Calculations on GaAlIn2O6 (R3) with vdW-DF-cx yield an energy of mixing from GaAl3O6 and GaIn3O6 in the R3 structure of 14.21 meV/atom.